Au overlayer formed on +2%-strained Pd(100) at T = 350 K and F = 0.2 ML s⁻¹; VASP (PBE); terrace diffusion barrier Ed 0.644 eV; downward interlayer diffusion barrier 0.518 eV; log10 of the number of islands per cm² 12.81; exposed seed fraction at a nominal coverage of 1 ML 4.11 %; atoms entering the seed layer via the exchange mechanism 0.3 %